Computed values

Compound & Space group & System & Functional & Result \\
\hline
AgC$_2$Nb$_4$Sn & P$\bar{6}$m2, no. 187 & neutral v$_{\mathrm{Ag}}$, 32-atom cell, μ$_i$ = μ$_i$(pure element) & MACE-MPA-0 (machine-learned potential) & E$_{form}$ 1.19 eV \\
Ga$_4$SSe$_2$Te & Pm, no. 6 & - & r²SCAN+D3(BJ) & E$_f$ -0.63 eV atom⁻¹ \\